HSE06@PBE run on cubic C (space group Fd3̄m), biaxial ε∥ = -1%, (001) plane finished: theoretical energy gap = 5.1 eV; vs measured: unstrained C (diamond, Fd-3m): band gap = 5.48 eV (298 K)
DFT-LDA run on cubic SrSe (space group Fm3̄m), in the unit cell of CaSe finished: conduction-band effective mass = 0.29 mₑ